DFT results

With DFT-HSE06, we obtain for Mg on the Cu site in monoclinic Cu2HgSiTe2S2 (space group C2) a (0/+) level relative to the valence band maximum of 1.01 eV and a donor ionization energy (0/+) of 0.00 eV.
Calculations on the H interstitial in monoclinic Cu2Al2TeSe3 (space group C2) with r²SCAN with HSE06 band edges yield a (0/+) level relative to the valence band maximum of 0.73 eV, a donor ionization energy (0/+) of 1.36 eV, an acceptor ionization energy (-/0) of 0.87 eV and a (-/0) level's depth below the conduction band minimum of 1.22 eV.
Calculations on Si on Ga's site in GaAlP2 (space group I-42d) with r²SCAN with HSE06 band edges yield a (0/+) level relative to the valence band maximum of 2.24 eV and a donor ionization energy (0/+) of 0.05 eV.
Calculations on interstitial O in orthorhombic calcium diselenite (space group Pbca) with DFT-HSE06 yield a (0/+) level relative to the valence band maximum of 1.05 eV, a donor ionization energy (0/+) of 3.85 eV, an acceptor ionization energy (-/0) of 1.71 eV, a (-/0) level's depth below the conduction band minimum of 3.19 eV, a (2-/-) level relative to the valence band maximum of 2.03 eV and a (2-/-) level's depth below the conduction band minimum of 2.87 eV.
With r²SCAN+rVV10 with HSE06 band edges, we obtain for F on the Te site in rhombohedral antimony telluride (space group R-3m) (Wyckoff position 3a (0, 0, 0)) a (-/+) level relative to the valence band maximum of 0.19 eV and a (-/+) level's depth below the conduction band minimum of 0.25 eV.
With DFT-HSE06, we obtain for Sn on the In site in tetragonal Ag2InGaTe4 (space group I-4) a (0/+) level relative to the valence band maximum of 0.91 eV and a donor ionization energy (0/+) of 0.22 eV.
Calculations on a C vacancy defect in monoclinic C18H18Br2N2 (space group P2_1/c) (4e (0.19, 0.09, 0.39)) with r²SCAN+rVV10 with HSE06 band edges yield an acceptor ionization energy (-/0) of 2.99 eV, a (-/0) level's depth below the conduction band minimum of 1.16 eV, a (2-/-) level relative to the valence band maximum of 3.76 eV and a (2-/-) level's depth below the conduction band minimum of 0.39 eV.
Calculations on N on C's site in CaB2C2 (space group I4/mcm) with DFT-HSE06 yield a (0/+) level relative to the valence band maximum of 0.97 eV and a donor ionization energy (0/+) of 0.03 eV.
Calculations on C on the O site in orthorhombic rubidium molybdenyl iodate (space group Pna2_1) (Wyckoff position 4a (0.06, 0.52, 0.97)) with DFT-HSE06 yield a (3+/4+) level relative to the valence band maximum of 2.19 eV, a (3+/4+) level's depth below the conduction band minimum of 1.57 eV, a (2+/3+) level relative to the valence band maximum of 2.72 eV, a (2+/3+) level's depth below the conduction band minimum of 1.04 eV, a (0/2+) level relative to the valence band maximum of 2.94 eV and a (0/2+) level's depth below the conduction band minimum of 0.82 eV.
With r²SCAN with HSE06 band edges, we obtain for Al on Zn's site in Zn2Si2AsP3 (space group C2) a (0/+) level relative to the valence band maximum of 1.86 eV and a donor ionization energy (0/+) of 0.04 eV.
With DFT-HSE06, we obtain for Tm on Ge's site in Cs2RbGe2Br7 (space group C2/m) (remark: 4f levels left out) a (0/+) level relative to the valence band maximum of 1.77 eV and a donor ionization energy (0/+) of 0.00 eV.
Calculations on Sn on the Bi site in rhombohedral Bi3InO6 (space group R-3) with r²SCAN with HSE06 band edges yield a (-/+) level relative to the valence band maximum of 2.23 eV and a (-/+) level's depth below the conduction band minimum of 1.16 eV.
Calculations on Co on the Cu site in delafossite LaCuO2 (space group R-3m) with DFT-HSE06 yield a (0/+) level relative to the valence band maximum of 1.21 eV, a donor ionization energy (0/+) of 2.65 eV, a (2-/0) level relative to the valence band maximum of 3.78 eV and a (2-/0) level's depth below the conduction band minimum of 0.09 eV.
Calculations on Sr vacancy in SrHg2O2Cl2 (space group P21/c) with DFT-HSE06 yield a (2-/0) level relative to the valence band maximum of 1.44 eV and a (2-/0) level's depth below the conduction band minimum of 1.64 eV.
Calculations on a Cu vacancy defect in chalcopyrite-type CuPN2 with DFT-HSE06 (remark: further charges may be stable) yield an acceptor ionization energy (-/0) of 0.43 eV and a (-/0) level's depth below the conduction band minimum of 2.86 eV.
With DFT-HSE06, we obtain for Cl on O's site in Ca2Hf7O16 (space group R-3) (site 18f at 0.01 0.29 0.96) a (-/+) level relative to the valence band maximum of 4.53 eV and a (-/+) level's depth below the conduction band minimum of 1.45 eV.